Within rev-vdW-DF2//r²SCAN+rVV10, SiCl4 adsorbed on amorphous SiO2 with 4.1×10¹⁴ OH/cm² (1.45 nm² cell) (remark: not checked against measurements; one patch of a glass that a learned potential made; the reference surface relaxed to a lower form; the slab has a lower form) is found to have a molecular ΔE_ads (negative for binding) of -0.54 eV.